Q: What does r2SCAN and r2SCAN+rVV10 give for SnBa<sub>2</sub>S<sub>4</sub> [#40] (remark: signs depend on the cell's orientation)?
A: The electronic contribution to the electro-optic coefficient r42 is 2.23 pm/V, the electronic contribution to the electro-optic coefficient r13 is -1.99 pm/V, the electronic contribution to the electro-optic coefficient r23 is 2.42 pm/V, the electronic contribution to the electro-optic coefficient r51 is -1.92 pm/V and the electronic contribution to the electro-optic coefficient r33 is 0.88 pm/V.

Q: What does DFT (r2SCAN) give for AgCuCdSiS4 [I-4] (remark: signs depend on the cell's orientation)?
A: The electronic contribution to the electro-optic coefficient r41 is -0.47 pm/V, the electronic contribution to the electro-optic coefficient r63 is -0.47 pm/V, the electronic contribution to the electro-optic coefficient r13 is -0.71 pm/V and the electronic contribution to the electro-optic coefficient r51 is -0.72 pm/V.

Task: estimate the DFT (r2SCAN) result for V<sub>2</sub>Mg<sub>2</sub>SrO<sub>8</sub> [#110] (remark: signs depend on the cell's orientation).
Answer: electronic contribution to the electro-optic coefficient r33 0.16 pm/V, electronic contribution to the electro-optic coefficient r13 0.05 pm/V and electronic contribution to the electro-optic coefficient r51 0.06 pm/V

Q: What does DFT (r2SCAN) give for ZrHfBa<sub>2</sub>N<sub>4</sub> [#99] (remark: signs depend on the cell's orientation)?
A: The electronic contribution to the electro-optic coefficient r51 is 0.41 pm/V, the electronic contribution to the electro-optic coefficient r33 is -0.78 pm/V and the electronic contribution to the electro-optic coefficient r13 is 0.42 pm/V.